Q: What does transition-state theory on rev-vdW-DF2//r2SCAN+rVV10 give for the reaction GeH2(g) + Cl* → GeH2Cl* (insertion in a surface bond) at a surface Si atom on Cl-covered Si(110) (1.25 nm² cell) (remark: not checked against measurements; includes the strain of a crowded layer)?
A: The log10(rate/s⁻¹) per free site from the gas at 1 Torr, 400 °C is -0.2, the log10(rate/s⁻¹) per free site from the gas at 1 Torr, 600 °C is 0.2, the log10(rate/s⁻¹) per free site from the gas at 1 Torr, 800 °C is 0.5, the log10(rate/s⁻¹) per free site from the gas at 1 Torr, 1000 °C is 0.7, the log10 k_ads→TS (k in s⁻¹) at 400 °C is 6.9 and the log10 k_ads→TS (k in s⁻¹) at 600 °C is 7.8.

Task: estimate the transition-state theory on HSE06-D3(BJ)//r2SCAN+rVV10 result for the etch step (*O)2SiF2 + CH3F(g) → (*O)SiF3 + *OCH3 (CH3F breaking the Si-O back bond) on amorphous SiO₂ with a surface F coverage of 4.1 nm⁻² (cleavage of the 1.61 Å bond of the Si initially coordinated by F at 1.56 and 1.58 Å and O at 1.60 and 1.61 Å, cell area 1.45 nm²) (remark: r2SCAN+rVV10 missed its lab check on barriers; one patch of a glass that a learned potential made; one site of one small amorphous model; the surface is metastable, as it has a lower form).
Answer: log10(r/s⁻¹) for barrier crossing per vacant site from the gas at 1 Torr and 25 °C -37.7, log10(r/s⁻¹) for barrier crossing per vacant site from the gas at 1 Torr and 250 °C -20.7, log10(r/s⁻¹) for barrier crossing per vacant site from the gas at 1 Torr and 600 °C -11.4, log10 of the elementary-step rate constant in s⁻¹ from the adsorbed state at T = 25 °C -32.7, log10 of the elementary-step rate constant in s⁻¹ from the adsorbed state at T = 250 °C -14.0 and log10 of the elementary-step rate constant in s⁻¹ from the adsorbed state at T = 600 °C -4.0